When a substitutional Lu impurity (LuAg) (site 2 of 2) in 4H-silver (1 out of 36) is calculated with r²SCAN+D3(BJ) (remark: doubtful), the density of states within about 0.4 eV of the Fermi level is 0.259 states/eV per atom.
When the (001) tetragonal Ti<sub>2</sub>Mo surface (I4/mmm) (4.7 Å thin film) is calculated with TM, the work function is 3.58 eV.
When the (101) surface of Sc5PtAu4 (P4/mmm) (6.6 Å film) is calculated with PBEsol, the surface energy is 1.57 J/m².
We ran HISS on the (110) tetragonal B<sub>2</sub>PAs surface (I-42d) (6.6 Å thin film) and found that its electron affinity is 4.64 eV.
We ran PBEsol on the (100) tetragonal Zn<sub>2</sub>SnSiAs<sub>4</sub> surface (I-42m) (8.5 Å thin film) (remark: doubtful: the gap is so narrow that the bands may be crossed or inverted) and found that its computed band gap is 0.13 eV.
When a neutral vacancy on the S sublattice (VS) (next to 1 Ta and 2 W) in a sheet of TaW<sub>2</sub>SnS<sub>8</sub> (supercell of 36 atoms) is calculated with PBEsol, the height between the outermost atoms is 3.267 Å, the mean outward shift of the defect site's first shell of neighbours is -0.026 Å and the largest shift of a host atom is 0.119 Å.
We ran r²SCAN on the (11-20) rhombohedral KLaSSe surface (R3m) (10.8 Å thin film) and found that its ionization energy is 4.46 eV.
When substitutional Se on the O site (Se<sub>O</sub>) in zircon-type gadolinium vanadate (1 out of 24) is calculated with r²SCAN, the net spin moment of the cell is 42 μB and the largest spin moment on one atom is 6.939 μB.
When the (100) surface of Pb2HgS3 (C2/m) (12.0 Å film) is calculated with r²SCAN, the surface energy is 0.29 J/m².
When rhombohedral Ti<sub>2</sub>Cr<sub>2</sub>C<sub>3</sub>N (R-3m) is calculated with HSE06, the computed band gap is 0.00 eV.
We ran HSE06 on a neutral vacancy on the O sublattice (VO) in tetragonal Sr<sub>2</sub>Fe<sub>2</sub>OS<sub>2</sub>F<sub>2</sub> (I4/mmm) (supercell of 36 atoms) (remark: doubtful) and found that its net spin moment of the cell is 29.99 μB.
When hexagonal Hf<sub>4</sub>InC<sub>2</sub>As (P-6m2) is calculated with r²SCAN+SOC, the density of states within about 0.4 eV of the Fermi level is 0.362 states/eV per atom.
When substitutional F on the S site (FS) (site 2 of 6) in rhombohedral Hg<sub>2</sub>Zn<sub>5</sub>S<sub>6</sub>Te (R3m) (1 out of 18) is calculated with PBEsol, the substitution energy is -0.83 eV.
We ran r²SCAN+rVV10 on substitutional Ag on the Cu site (AgCu) in monoclinic Hf<sub>3</sub>Cu<sub>2</sub>Al<sub>7</sub> (C2/m) (1 out of 6) and found that its substitution energy is 0.76 eV.
We ran PET-OMat-S (machine-learned potential) on substitutional Sc on the Ca site (ScCa) (9-fold site) in trigonal Ca<sub>3</sub>Mg<sub>2</sub>Cu<sub>2</sub>As<sub>4</sub> (P-3m1) (1 out of 9) and found that its substitution energy is 0.72 eV.
When a neutral vacancy on the Mg sublattice (VMg) in monoclinic Mg<sub>2</sub>Ga<sub>3</sub>AlO<sub>8</sub> (C2/m) (28-atom supercell, elemental reference states) is calculated with SevenNet-0+D3(BJ) (machine-learned potential), the formation energy is 9.08 eV.
We ran r²SCAN on rhombohedral Ga<sub>3</sub>Al<sub>3</sub>B<sub>2</sub>P<sub>8</sub> (R3m) and found that its computed widest gap near the Fermi level is 0.964 eV and its computed gap between filled and empty levels is 0.964 eV.
When a neutral Zr vacancy in ZnZr (Pm-3m) (32-atom cell) is calculated with r²SCAN, the density of states within about 0.4 eV of the Fermi level is 0.573 states/eV per atom.
When substitutional Ag on the Ni site (AgNi) in D011 nickel trialuminide (1 out of 8) is calculated with HISS, the density of states within about 0.4 eV of the Fermi level is 0.214 states/eV per atom.
We ran PBEsol on the (311) L12 NbRu<sub>3</sub> surface (5.8 Å thin film) and found that its surface energy is 3.20 J/m².
When tetragonal NiZrGeAs (P4/nmm) is calculated with r²SCAN, the computed band gap is 0.00 eV.
We ran HSE06 on the (100) surface of W3Mo (I4/mmm) (8.9 Å film) and found that its density of states within about 0.2 eV of the Fermi level is 0.583 states/eV per atom.
We ran optB86b-vdW on the (001) tetragonal Ca<sub>5</sub>Se<sub>4</sub>Te surface (I4/m) (11.9 Å thin film) (remark: doubtful: it includes the strain energy of another functional's geometry) and found that its surface energy is 0.52 J/m².
We ran r²SCAN+rVV10 on substitutional W on the Mo site (WMo) (next to 3 S and 3 Se) in triclinic TaMoS<sub>3</sub>Se (P1) (1 out of 4) (remark: doubtful: it includes the strain energy of another functional's geometry) and found that its substitution energy is 0.33 eV.
We ran PET-OMAD-S (machine-learned potential) on cubic Ta<sub>3</sub>Al<sub>2</sub>C (P4<sub>1</sub>32) and found that its formation energy is -0.49 eV per atom.
We ran AM05 on a neutral Cu vacancy (14-fold site) in MgTiCu4 (P4/mmm) (24-atom cell, from the pure elements) (remark: doubtful: it includes the strain energy of another functional's geometry) and found that its formation energy is 1.54 eV.
When orthorhombic TiNb<sub>3</sub>Mo<sub>4</sub> (Pmmm) is calculated with r²SCAN+SOC, the formation energy is -0.10 eV per atom.
When the (010) monoclinic Ba<sub>2</sub>SrAl<sub>2</sub>As<sub>4</sub> surface (C2/m) (8.3 Å thin film) is calculated with PBEsol, the surface energy is 0.86 J/m².
We ran PBEsol on rhombohedral MgZn<sub>4</sub>S<sub>4</sub>Te (R3m) and found that its electron effective mass is 0.15 electron masses.
We ran PET-MAD-S 1.6 (machine-learned potential) on the (110) surface of TiSnS4 (Imma) (7.5 Å film) and found that its surface energy is 0.44 J/m².
When a neutral Te vacancy (site 2 of 2) in Y8SiBi3Te4 (R-3m) (32-atom cell) is calculated with MS-PBEl, the density of states within about 0.4 eV of the Fermi level is 0.378 states/eV per atom.
We ran HSE06 on the (11-20) rhombohedral Ti<sub>2</sub>GeN surface (R-3m) (7.5 Å thin film) and found that its work function is 3.32 eV.